DFT results

DFT-PBE run on monoclinic NbSbO5 (space group Cc) finished: minimum first-shell distance around Sb = 1.944 angstrom, maximum distance from Sb to its first-shell neighbors = 2.079 angstrom
DFT-PBE run on monoclinic Al5PAs2Sb2 (space group Cm) finished: minimum first-shell distance around Sb = 2.643 angstrom, maximum distance from Sb to its first-shell neighbors = 2.678 angstrom
DFT-PBE run on monoclinic sodium antimonide (NaSb) (space group P2_1/c) finished: minimum first-shell distance around Sb = 2.893 angstrom, maximum distance from Sb to its first-shell neighbors = 3.400 angstrom
PBE+D3(BJ) run on monoclinic Co5SbO12 (space group C2/m) finished: minimum first-shell distance around Sb = 2.014 angstrom, maximum distance from Sb to its first-shell neighbors = 2.014 angstrom
DFT-PBEsol run on monoclinic indium gallium aluminum antimonide (In2GaAlSb4) (space group Pm) finished: minimum first-shell distance around Sb = 2.645 angstrom, maximum distance from Sb to its first-shell neighbors = 2.826 angstrom
DFT-r2SCAN run on monoclinic Ge2Sb2Se2Te3 (space group Cm) finished: minimum first-shell distance around Sb = 2.709 angstrom, maximum distance from Sb to its first-shell neighbors = 3.314 angstrom
DFT-PBEsol run on Ag4Cu5Sn2Sb (space group Cm) finished: minimum first-shell distance around Sb = 2.735 angstrom, maximum distance from Sb to its first-shell neighbors = 2.956 angstrom
PBE+D3(BJ) run on beta-diantimony tritelluride finished: minimum first-shell distance around Sb = 2.883 angstrom, maximum distance from Sb to its first-shell neighbors = 3.293 angstrom
DFT-PBEsol run on LiSbS2 (space group C2/c), +1.6% uniaxial strain along [010], other dimensions held (remark: doubtful) finished: minimum first-shell distance around Sb = 2.553 angstrom, maximum distance from Sb to its first-shell neighbors = 2.870 angstrom
DFT-PBEsol run on SnGeSb4Se8 (space group Cm) finished: minimum first-shell distance around Sb = 2.620 angstrom, maximum distance from Sb to its first-shell neighbors = 3.211 angstrom
DFT-PBE run on Ga4Sb3As (space group Cm) finished: minimum first-shell distance around Sb = 2.641 angstrom, maximum distance from Sb to its first-shell neighbors = 2.704 angstrom
DFT-PBE run on InGa3Sb4 (space group Pm) finished: minimum first-shell distance around Sb = 2.661 angstrom, maximum distance from Sb to its first-shell neighbors = 2.853 angstrom
DFT-r2SCAN run on Ga3Al3As2Sb4 (space group Cm) finished: minimum first-shell distance around Sb = 2.630 angstrom, maximum distance from Sb to its first-shell neighbors = 2.690 angstrom
DFT (LDA) run on monoclinic TaSbO5 (space group Pm) finished: minimum first-shell distance around Sb = 1.907 angstrom, maximum distance from Sb to its first-shell neighbors = 2.090 angstrom